WC gives NbW3CN3 (P3m1) (same cell size and shape as VW3CN3) a density of states within about 0.2 eV of the Fermi level of 0.356 states/eV per atom.
PBE gives GeOHCl (Pmm2) a volume of 16 Å³ per atom.
PBEsol gives a two-dimensional crystal of ordered Zr0.5Ti0.5S3 (biaxially strained in plane by +1.5%) an energy relative to the unstrained cell of 3.146 meV/atom and a mean in-plane stress, positive in tension of 1.848 N/m.
PBEsol predicts that CdHgPBr (Pmm2) (under 8 GPa pressure) has a hole mass (harmonic mean over directions) of 1.072 m_e.